Compound; Case; Theory; Remark; Result
zinc-blende BN; antisite nitrogen on the boron sublattice, charge -1, spin 1/2, about Cs symmetry, nucleus: N with 2 N at 1.43 Å, part of the defect, 1.9 Å from the atom with the most spin; r²SCAN on HSE06 geometries; in a test radical the isotropic part was over 25% off the all-electron value; "isotropic ¹⁴N hfcc 297 MHz; ¹⁴N anisotropic hyperfine constant b (A∥ = a + 2b) 19.0 MHz"
gas-phase ion-pair formation e⁻ + V(NtBu)H3 → V(NtBu)H2⁺ (rearranged) + H⁻ + e⁻; -; r²SCAN-D4//ωB97X-D3(BJ); "not checked against measurements; the double hybrid and the other functionals disagree"; thermochemical onset at 0 K 7.99 eV
bare β-Si3N4(10-10); "surface Si atom (bonded to 3 N, and to Cl of the adsorbate; 0.4 Å above the adsorbate-free surface's top heavy atom; Si-N 1.69 to 1.76 Å, Si-adsorbate Cl 2.04 Å; one of 2 alike) beside reacted ZrCl4 (split into Cl2Zr (on N and Si) and 2 × Cl (on Si)), coverage 0.76 per nm²"; r²SCAN ΔSCF on r²SCAN+rVV10 geometries; "its lab check passed, but had no case like this; other products may be lower"; "Si 2p3/2 core ionization energy (relative to the vacuum level of the surface with no adsorbate, calibrated using one experimental peak) 107.99 eV; Si 2p3/2 binding energy shift relative to the substrate peak 0.60 eV; initial-state part of BE(Si 2p3/2) − BE(substrate Si 2p3/2) 0.51 eV; screening component of the substrate-referenced silicon 2p3/2 binding-energy shift 0.09 eV"
the aqueous conversion of [Hf(C9H6NO)(OH)(H2O)5]²⁺ (dodecahedral, singlet, ligand bound by 1 phenolic O and 1 ring N) to [Hf(C9H7NO)(OH)2(H2O)3]²⁺ (octahedral, singlet, ligand bound by 1 phenolic O, protonated at ring N); "balanced by liquid water; ligand, in any protonation state: 8-hydroxyquinolinate"; ωB97M-V/SMD//B3LYP-D4 with no outer waters; not checked against measurements; standard Gibbs energy change (ΔG°, 25 °C) -0.5 kJ mol⁻¹